Computed values

r²SCAN+U run on Li₂Cu₂MgZnCr₂O₈ (space group P2/m, No. 10) (remark: the magnetic order is undecided) finished: largest atomic moment = 2.44 μB, magnetisation = 0.00 T, lead of parallel spins over the best other order = -32.4 meV per magnetic atom
r²SCAN run on In₃O₄ (space group P1, No. 1) finished: calculated band gap = 0.0 eV
r²SCAN+U run on MgMnScO4 (space group R3m) (remark: the magnetic order is undecided) finished: largest atomic moment = 3.21 μB, magnetisation = 0.00 T
r²SCAN run on La₆NbNi (space group Pmma, No. 51) finished: energy of formation = 0.1 eV per atom
the learned potential PET-MAD, at its own relaxed structure and not DFT's run on Ta₅Si₆ (space group P4/mbm, No. 127) finished: volume in a learned potential, at its own relaxed structure = 14.98 Å³ per atom, formation energy in a learned potential, at its own relaxed structures = -0.360 eV per atom, energy above rivals in a learned potential, at its own relaxed structures = 186 meV per atom
r²SCAN+rVV10 run on Mn₅PtAs₂ (space group P-4m2, No. 115) (remark: the magnetic order is undecided) finished: largest atomic moment = 4.03 μB, magnetisation = 0.00 T, size of the spin polarisation at Fermi level = 0.00 %, lead of parallel spins over the best other order = -150 meV per magnetic atom
r²SCAN run on Ba2SrAl2N4 (space group P21/c) finished: density = 5.13 g/cm³, energy above competing phases = 1 meV/atom, cohesive energy = 4.73 eV/atom
r²SCAN run on Na₃Os₅Pb₂ (space group P-3m1, No. 164) finished: energy of formation = 0.0 eV per atom
the RPA on the spins' coupling (on r²SCAN+U's orbitals) run on BeMnO3 (space group R-3) finished: lead of parallel spins by the RPA = -27 meV per magnetic atom
r²SCAN run on YCo₃Si (space group P4/nmm, No. 129) (remark: the magnetic order is undecided) finished: largest atomic moment = 1.94 μB, magnetisation = 0.47 T, size of the spin polarisation at Fermi level = 29 %, lead of parallel spins over the best other order = 1 meV per magnetic atom
r²SCAN+rVV10 run on La2GeS (space group P4/mmm) finished: density = 5.69 g/cm³, energy above competing phases = 5 meV/atom, cohesive energy = 5.65 eV/atom, states at Fermi level = 0.23 per eV per atom
r²SCAN run on Sr₃GaO₂ (space group C2/m, No. 12) (remark: the magnetic order is undecided) finished: net moment = 0.0 μB per atom
HSE06 run on ScMoO₃ (space group P-1, No. 2) finished: calculated least direct gap = 2.79 eV, density = 5.42 g/cm³
r²SCAN run on MnZn₂ (211) surface (space group Fd-3m, No. 227) finished: work function = 4.3 eV
r²SCAN run on hexagonal Mn3Sn (space group P63/mmc) finished: calculated band gap = 0.0 eV [lab value: band gap = 0 eV (a metal, no gap)]
HSE06 run on YMn₂CmO₃Se₂ (space group C222, No. 21) finished: largest atomic moment = 6.37 μB, magnetisation = 0.00 T, lead of parallel spins over the best other order = -116 meV per magnetic atom
r²SCAN+U run on Ti2IrO6 (space group P21/c) finished: bulk modulus = 245 GPa
r²SCAN run on K₃Mn₄Ta₃O₁₇ (space group P3m1, No. 156) finished: volume = 11 Å³ per atom
r²SCAN run on Ag2HgZnF4 (space group I-42m) (remark: without LO-TO splitting) finished: top optical phonon = 462 cm⁻¹
HSE06 run on Cs₂NiAs₂ (space group P2₁/c, No. 14) finished: calculated band gap = 0.0 eV
r²SCAN+DMFT at 600 K with a fixed double counting run on Sc₂TiCoC₃ (space group P4/mmm, No. 123), double counting: fixed, bands: r2scan, kelvin: 600 finished: magnetic ions' share of the states at the poorer edge of the gap by DMFT, taken as 0 if there is no gap or a wide band sets it = 0.00 %
r²SCAN run on In (space group Fddd), no spin finished: energy of formation = 0.0 eV per atom
r²SCAN run on Cu₃IrO₅ (space group P2/m, No. 10) finished: net moment = 0.0 μB per atom
r²SCAN+rVV10 run on RuO4 (space group C2/c) finished: energy of formation = -0.7 eV per atom [lab value: formation enthalpy = -240 kJ/mol, or -0.497 eV/atom (monoclinic, 298 K)]
r²SCAN linear response run on La2Cu2O5 (space group Pbam) finished: Curie-Weiss temperature by linear response = -203 K, mean-field Néel temperature by linear response = 429 K
r²SCAN run on Ge3N4 (space group Cm) finished: volume = 12 Å³ per atom
r²SCAN run on Sc5InN4 (space group P63/mmc), no spin finished: calculated band gap = 0.0 eV
r²SCAN+rVV10 run on B₁₄Se₅ (space group P2₁/m, No. 11) finished: density = 3.71 g/cm³, energy above competing phases = 8 meV/atom, cohesive energy = 5.53 eV/atom
r²SCAN+rVV10 run on LuNiGa₂S₅ (space group Pc, No. 7) finished: volume = 20 Å³ per atom
r²SCAN run on Nb₃Fe₂CoC (space group Fd-3m, No. 227) finished: density = 8.06 g/cm³, energy above competing phases = 55 meV/atom, cohesive energy = 6.12 eV/atom, states at Fermi level = 0.63 per eV per atom
r²SCAN+U run on NiFe₂SiO₆ (space group Cmcm, No. 63) finished: density = 4.80 g/cm³
r²SCAN+rVV10 run on Fe₄SnSe₃S₂ (space group P-1, No. 2) finished: energy of formation = -0.4 eV per atom